DFT results

Cs2Rb2TlBr5 (space group C2) was studied in HSE12s, where its calculated band-gap energy equals 4.71 eV.
Within PBEsol, SrSbBiO6 (space group P312) (+3% [11-20] uniaxial strain) is found to have an εs of 11.0.
Within HISS, Mg2YCo2 (space group I4/mmm) (remark: doubtful: it relaxed to a cell whose proportions differ from the given one's by over 8%) is found to have a frequency of the lowest Γ-point optical mode (negative values denote imaginary frequencies) of 93.44 1/cm.
Mg2Cd2STe3 (space group Cm) (at 1.5 GPa) was studied in PBEsol, where its frequency of the lowest Γ-point optical mode (negative values denote imaginary frequencies) equals 28.99 1/cm.